Compound & Symmetry & System & Functional & Remark & Result \\
\hline
tetragonal AuIn$_{8}$Y$_{2}$ & P4/mmm, No. 123 & - & r2SCAN+D3(BJ)-ATM & - & mean density of states in a window of roughly ±0.4 eV centred on E$_{F}$ 0.382 states/eV per atom \\
Ca2Cd2P3 & C2/m & - & DFT-HSE06 & - & mean Ca–neighbor distance (11 nearest neighbors) 3.215 Å \\
trigonal C$_{6}$HfTa$_{5}$ & P$\bar{3}$m1, No. 164 & W substitutional on Hf, on 1 of 4 sublattice sites & TM & - & mean density of states in a window of roughly ±0.4 eV centred on E$_{F}$ 0.298 states/eV per atom \\
orthorhombic Ge$_{2}$Sc$_{5}$Te$_{2}$ & Cmce, No. 64 & Sn substitutional on Ge, on 1 of 8 sublattice sites & r2SCAN+SOC & - & mean density of states in a window of roughly ±0.4 eV centred on E$_{F}$ 0.792 states/eV per atom \\
BiNiF6 & R-3 & - & DFT-PBEsol & - & mean density of states in a window of roughly ±0.4 eV centred on E$_{F}$ 0.344 states/eV per atom; max. atomic spin moment m$_{s}$ 0.888 Bohr magnetons \\
vacancy-ordered double perovskite Rb2HfCl6 & Fm-3m & Sc substituting for Hf, 1 in 4 & DFT-HSE06 & doubtful: it includes the strain energy of another functional's geometry & substitutional energy 2.66 eV \\
ScZr$_{8}$ & - & slab cut parallel to the (10$\bar{1}$0) plane, thickness ≈ 7 Å, indexed as {11-20} in the underlying hexagonal cell, Ti substituted for the outermost Zr & DFT-HSE06 & - & mean density of states in a window of roughly ±0.2 eV centred on E$_{F}$ 0.506 states/eV per atom; spin polarization around the Fermi energy -8.44 %; max. atomic spin moment m$_{s}$ 1.539 Bohr magnetons \\
Mg2Cd3S3Te2 & Cm & neutral Te vacancy (next to 1 Cd and 3 Mg), 30-atom cell, from the pure elements & DFT (LDA) & doubtful: it includes the strain energy of another functional's geometry & E$_{f}$ 3.21 eV \\
tetragonal Ag$_{4}$MgPd$_{5}$ & P4/mmm, No. 123 & - & EAM (force field) & doubtful: it relaxed to a cell whose proportions differ from the given one's by over 8%; without LO-TO splitting & highest-frequency Γ mode without LO–TO splitting 277 1/cm \\
TiCo & Pnma & neutral Ti vacancy, 32-atom cell, Co-rich & DFT-HSE06 & doubtful: it includes the strain energy of another functional's geometry & E$_{f}$ 3.46 eV \\
tetragonal CaGe$_{2}$Pd$_{4}$ & P4$_{2}$/mnm, No. 136 & Au substitutional on Pd, on 1 of 16 sublattice sites & DFT-r2SCAN & - & unit-cell edge length a 7.932 Å; cell length c 3.851 Å; ⟨d$_{NN}$⟩ (dopant site, 9-fold coordination) 2.789 Å; ΔV$_{atom}$/V$_{atom}$ 0.747 % \\
tetragonal CrRh$_{8}$ & I4/mmm, No. 139 & neutral Rh-site vacancy (next to 2 Cr and 10 Rh), Rh-rich case, periodic cell with 27 atoms & DFT (LDA) & doubtful: it includes the strain energy of another functional's geometry & E$_{f}$ 2.88 eV \\
Ti2TaNi & P4/mmm & (110) surface, 6.3 Å film & DFT-r2SCAN & - & surface formation energy 2.20 J/m² \\
tetragonal Co$_{2}$Si$_{2}$Sm (1 0 1) & I4/mmm, No. 139 & slab thickness = 10.8 Å & MACE-MPA-0 (machine-learned potential) & - & surface formation energy 1.86 J/m² \\
monoclinic GeSi$_{5}$Ta$_{3}$ (0 0 1) & C2, No. 5 & slab thickness = 19.8 Å & rev-vdW-DF2 & doubtful: the cell may not be fully relaxed & electron work function 4.65 eV \\
ordered ScTa$_{0.5}$Nb$_{0.5}$Ge & - & slab cut parallel to the (001) plane, ca. 15 Å thick, outermost scandium exchanged for zirconium & HISS & - & computed energy band gap 0.00 eV \\
tetragonal Fe$_{4}$Pt$_{5}$ (1 1 0) & I4/mmm, No. 139 & slab thickness = 11.4 Å & MEAM (force field) & - & surface formation energy 2.49 J/m² \\
orthorhombic ordered K$_{0.5}$Li$_{0.5}$CuCl$_{2}$ (0 0 1) & I222, No. 23 & slab thickness = 12.0 Å & HISS & - & EA 2.27 eV \\
trigonal Pt$_{2}$Se$_{6}$Zr & P$\bar{3}$m1, No. 164 & vanadium substitutional on Zr, on 1 of 4 sublattice sites & rev-vdW-DF2 & - & mean density of states in a window of roughly ±0.4 eV centred on E$_{F}$ 0.248 states/eV per atom; spin polarization around the Fermi energy 35.22 %; total spin magnetic moment of the cell 1.726 Bohr magnetons; max. atomic spin moment m$_{s}$ 1.588 Bohr magnetons \\
rhombohedral AuClCsRb & R3m, No. 160 & K substitutional on Rb, on 1 of 7 sublattice sites & r2SCAN+SOC & - & computed widest band gap in the vicinity of the Fermi level 3.085 eV; computed energy gap between occupied and unoccupied states 3.085 eV \\
BaCaBiBr & R-3m & - & DFT-PBEsol & - & hole effective mass m$_{h}$* harmonically averaged over directions 1.991 m₀; G$_{VRH}$ 12.83 GPa; E$_{Hill}$ 33.53 GPa; elastic tensor component C$_{11}$ 45.23 GPa; elastic tensor component C$_{12}$ 24.87 GPa \\
hexagonal BiC$_{2}$Sc$_{4}$Zn & P$\bar{6}$m2, No. 187 & Lu substitutional on Sc (site 2 of 2), on 1 of 16 sublattice sites & DFT-HSE06 & doubtful: it includes the strain energy of another functional's geometry & substitutional energy 0.23 eV \\
monoclinic Cd$_{2}$MgO$_{6}$Zn$_{3}$ & Pm, No. 6 & neutral Zn-on-Cd antisite defect (site 1 of 2), 24-atom host supercell & DFT-HSE06 & - & computed widest band gap in the vicinity of the Fermi level 2.018 eV; computed energy gap between occupied and unoccupied states 2.018 eV \\
triclinic SSe$_{4}$TeW$_{3}$ & P1, No. 1 & - & LC-ωPBE & doubtful: it includes the strain energy of another functional's geometry & E$_{mix}$ (ref. W$_{3}$S$_{5}$Te and W$_{3}$Se$_{5}$Te, both Cm) 2.868 meV atom⁻¹ \\
Sc4N2Se3 & C2/m & (010) surface, 7.3 Å film & PET-OMAD-S (machine-learned potential) & - & surface formation energy 1.11 J/m² \\
orthorhombic PbSnTi$_{6}$ & Amm2, No. 38 & - & DFT-HSE06 & - & mean density of states in a window of roughly ±0.4 eV centred on E$_{F}$ 0.740 states/eV per atom \\
orthorhombic Co$_{5}$MoRhW & Amm2, No. 38 & - & DFT-r2SCAN & - & net magnetization 0.40 μ_B/atom \\
hexagonal AlHPRb & P6$_{3}$mc, No. 186 & Sn substitutional on P, on 1 of 18 sublattice sites & DD-RSH-CAM & - & computed widest band gap in the vicinity of the Fermi level 1.740 eV; computed energy gap between occupied and unoccupied states 1.740 eV; total spin magnetic moment of the cell 1 Bohr magnetons; max. atomic spin moment m$_{s}$ 0.243 Bohr magnetons \\
tetragonal MoTa$_{3}$W$_{4}$ & P4/mmm, No. 123 & Bi substitutional on Ta (site 2 of 2), on 1 of 12 sublattice sites & PET-MAD-S 1.6 (machine-learned potential) & - & substitutional energy 2.74 eV \\
Hf2Ge & I4/mcm & Si substituting for Ge, 1 in 8 & DFT-r2SCAN & - & unit-cell edge length a 6.600 Å; cell length c 5.264 Å; ⟨d$_{NN}$⟩ (dopant site, 10-fold coordination) 2.764 Å; ΔV$_{atom}$/V$_{atom}$ -0.431 % \\
orthorhombic AuBaGaZn$_{2}$ & Fmm2, No. 42 & - & DFT-HSE06 & - & mean density of states in a window of roughly ±0.4 eV centred on E$_{F}$ 0.416 states/eV per atom \\
monoclinic ordered In$_{0.375}$Al$_{0.625}$P$_{0.75}$Sb$_{0.25}$ & Cm, No. 8 & neutral Al-site vacancy (site 5 of 5), 48-atom host supercell & WC & - & mean density of states in a window of roughly ±0.4 eV centred on E$_{F}$ 0.189 states/eV per atom \\